Calculated properties

* V2NiRh (space group P4/mmm, tetragonal): r2SCAN meta-GGA bare Drude plasma energy 6.02 eV, unscreened plasma energy (minimum over polarisation directions) 5.89 eV, energy of the lowest plasmon mode 11.99 eV, Q_LSP (−ε′/ε″) at 633 nm 0.22, solar energy absorption of an opaque layer 33 %, daylight transmission at 10 nm thickness 13 %
* LaSc2Co (space group P4/mmm, tetragonal): r2SCAN meta-GGA bare Drude plasma energy 4.26 eV, unscreened plasma energy (minimum over polarisation directions) 2.41 eV, energy of the lowest plasmon mode 12.06 eV, Q_LSP (−ε′/ε″) at 633 nm 0.17, solar energy absorption of an opaque layer 40 %, daylight transmission at 10 nm thickness 23 %
* Sr2Cu4AuGe3 (space group P-4m2, tetragonal): r2SCAN meta-GGA bare Drude plasma energy 4.60 eV, unscreened plasma energy (minimum over polarisation directions) 2.61 eV, energy of the lowest plasmon mode 13.11 eV, Q_LSP (−ε′/ε″) at 633 nm 0.70, solar energy absorption of an opaque layer 36 %, daylight transmission at 10 nm thickness 37 %
* NiAlTe (space group R3m, rhombohedral): r²SCAN+rVV10 bare Drude plasma energy 2.25 eV, unscreened plasma energy (minimum over polarisation directions) 1.87 eV, energy of the lowest plasmon mode 17.47 eV, solar energy absorption of an opaque layer 59 %, daylight transmission at 10 nm thickness 36 %, spectral width of the hyperbolic regime 0.00 eV
* antiperovskite Tb3InN: r2SCAN meta-GGA bare Drude plasma energy 3.28 eV, energy of the lowest plasmon mode 0.73 eV, onset of interband transitions 1.07 eV, photon-energy span of the clear window above the plasmon 0.34 eV, solar energy absorption of an opaque layer 51 %, daylight transmission at 10 nm thickness 20 %
* Pd8Bi2Se (space group C2/m): r2SCAN meta-GGA bare Drude plasma energy 3.81 eV, unscreened plasma energy (minimum over polarisation directions) 2.83 eV, Q_LSP (−ε′/ε″) at 633 nm 0.10, solar energy absorption of an opaque layer 40 %, daylight transmission at 10 nm thickness 23 %, spectral width of the hyperbolic regime 0.00 eV
* Nb5Ga3 (space group I4/mcm, tetragonal): r2SCAN meta-GGA bare Drude plasma energy 2.79 eV, unscreened plasma energy (minimum over polarisation directions) 2.07 eV, energy of the lowest plasmon mode 20.15 eV, solar energy absorption of an opaque layer 42 %, daylight transmission at 10 nm thickness 18 %, spectral width of the hyperbolic regime 0.00 eV
* La6Rh2PtN (space group R3): r2SCAN meta-GGA bare Drude plasma energy 1.46 eV, energy of the lowest plasmon mode 10.78 eV, solar energy absorption of an opaque layer 49 %, daylight transmission at 10 nm thickness 34 %, spectral width of the hyperbolic regime 0.00 eV, mean ε2 over 800–2500 nm (interband only, no Drude term) 34